First-principles data

Task: estimate the r2SCAN+rVV10 result for C12H10Cd2N16 in P-1.
Answer: occupation n_1s per H atom 0.7 and occupied H 1s band center relative to the valence band maximum -6.47 eV

Q: What does DFT (r2SCAN) give for trigonal Rh₁₂Sb₇Y₂ in P3̄, no. 147?
A: The occupation n_4d per Y atom is 2.0, the EF-referenced center of mass of the occupied Y 4d partial DOS is -2.82 eV, the occupation n_4d per Rh atom is 8.5, the EF-referenced center of mass of the occupied Rh 4d partial DOS is -2.60 eV, the occupation n_5s per Sb atom is 1.5 and the EF-referenced center of mass of the occupied Sb 5s partial DOS is -10.73 eV.

Q: What does DFT (r2SCAN) give for YPd4Ga8 in I4/mmm?
A: The occupation n_4d per Y atom is 2.1, the EF-referenced center of mass of the occupied Y 4d partial DOS is -2.60 eV, the occupation n_4d per Pd atom is 9.3, the EF-referenced center of mass of the occupied Pd 4d partial DOS is -3.91 eV, the occupation n_4s per Ga atom is 1.0 and the EF-referenced center of mass of the occupied Ga 4s partial DOS is -6.94 eV.

Task: estimate the r2SCAN+U result for monoclinic Al₂CoF₉ in C2/m, no. 12.
Answer: occupation n_3d per Co atom 6.5, occupied Co 3d band center relative to the valence band maximum -4.51 eV, occupation n_3p per Al atom 0.5, occupied Al 3p band center relative to the valence band maximum -3.84 eV, occupation n_2p per F atom 5.7 and occupied F 2p band center relative to the valence band maximum -2.34 eV

Q: What does r2SCAN+rVV10 give for triclinic C₈H₁₄AgNO₅S in P1̄, no. 2?
A: The occupation n_2p per N atom is 4.0, the occupied N 2p band center relative to the valence band maximum is -6.28 eV, the occupation n_1s per H atom is 0.5, the occupied H 1s band center relative to the valence band maximum is -6.29 eV, the occupation n_3p per S atom is 1.4 and the occupied S 3p band center relative to the valence band maximum is -7.48 eV.

Task: estimate the r2SCAN+rVV10 result for Cs4SeF2 in Cmcm.
Answer: occupation n_5p per Cs atom 5.9, occupied Cs 5p band center relative to the valence band maximum -8.64 eV, occupation n_4p per Se atom 5.4, occupied Se 4p band center relative to the valence band maximum -0.39 eV, occupation n_2p per F atom 5.8 and occupied F 2p band center relative to the valence band maximum -3.69 eV

Task: estimate the r2SCAN+U result for trigonal Ba₃NiO₉RuSb in P3̄m1, no. 164.
Answer: occupation n_5s per Sb atom 0.7, occupied Sb 5s band center relative to the valence band maximum -8.29 eV, occupation n_5p per Sb atom 1.1, occupied Sb 5p band center relative to the valence band maximum -4.93 eV, occupation n_2p per O atom 5.1 and occupied O 2p band center relative to the valence band maximum -2.77 eV

Q: What does DFT (r2SCAN) give for monoclinic BiO₁₃P₃Sr₄ in P2₁/m, no. 11?
A: The occupation n_2p per O atom is 5.1 and the occupied O 2p band center relative to the valence band maximum is -2.80 eV.

Task: estimate the DFT (r2SCAN) result for La2Zn4Ga3Sn in P-4m2.
Answer: occupation n_5d per La atom 2.4, EF-referenced center of mass of the occupied La 5d partial DOS -2.38 eV, occupation n_4f per La atom 0.2, EF-referenced center of mass of the occupied La 4f partial DOS -1.52 eV, occupation n_3d per Zn atom 9.9 and EF-referenced center of mass of the occupied Zn 3d partial DOS -7.66 eV

Q: What does r2SCAN+U give for triclinic Cu₂O₉PbSe₃ in P1̄, no. 2?
A: The occupation n_6s per Pb atom is 1.9, the occupied Pb 6s band center relative to the valence band maximum is -5.43 eV, the occupation n_6p per Pb atom is 0.9, the occupied Pb 6p band center relative to the valence band maximum is -3.10 eV, the occupation n_3d per Cu atom is 9.2 and the occupied Cu 3d band center relative to the valence band maximum is -3.33 eV.

Task: estimate the DFT (r2SCAN) result for Sr2NiRh4As3 in P-4m2.
Answer: occupation n_4p per As atom 3.7 and EF-referenced center of mass of the occupied As 4p partial DOS -4.23 eV

Q: What does DFT (r2SCAN) give for orthorhombic PtSn₂Sr₃ in Pnma, no. 62?
A: The occupation n_5d per Pt atom is 9.3, the EF-referenced center of mass of the occupied Pt 5d partial DOS is -2.98 eV, the occupation n_5s per Sn atom is 1.7, the EF-referenced center of mass of the occupied Sn 5s partial DOS is -7.05 eV, the occupation n_5p per Sn atom is 3.8 and the EF-referenced center of mass of the occupied Sn 5p partial DOS is -1.53 eV.